We ran HSE06 hybrid DFT on a defect pair of an In vacancy defect and N on the O site in c-diindium trioxide (In site, CN = 6 (O), d_avg = 2.19 Å, M = 1 μB (q = +1), 2 μB (q = 0), metastable at q = +1) (remark: one charge is never the lowest (negative U); such barriers missed their lab check, and real ones can be far lower) and found that its classical thermal barrier for electron capture from the 1D configuration-coordinate model, starting charge state +1 is 0.11 eV.